Calculated properties

A top Hf atom (originally bonded to 6 F) carrying 1 CH3 (the surface has 1 F fewer) on HfF4 (-111) surface (in-plane supercell area: 1.78 nm2) was studied in r2SCAN+rVV10, where its Bader charge of the Hf atom equals 2.76 e, its total Bader charge of the ligands equals -0.52 e, its displacement of the Hf atom toward the vacuum equals 0.03 Å, its minimum Hf-surface bond length equals 2.06 Å and its number of remaining Hf–surface bonds equals 4.
Within r2SCAN+rVV10, a top Hf atom (originally bonded to 6 F) carrying 3 Me2amd (the surface has 3 F fewer; Me2amd = N,N'-dimethylacetamidinate) on amorphous HfF4 (in-plane supercell area: 1.39 nm2) (remark: a state may be metastable; one site of one small amorphous model) is found to have a Bader charge of the Hf atom of 2.65 e, a total Bader charge of the ligands of -1.61 e, a displacement of the Hf atom toward the vacuum of 2.10 Å, a minimum Hf-surface bond length of 2.16 Å and a number of remaining Hf–surface bonds of 2.
Hf on Mo's site in a stack of monoclinic HfO2(010) between Mo(110) electrodes with 5.6 more O per nm² (outermost electrode layer at interface 1, site coordinated by 9 Mo + 2 O, 9.4×10¹³ cm⁻²) was studied in HSE06 (remark: one site in one model), where its Bader charge of the Hf atom equals 1.73 e.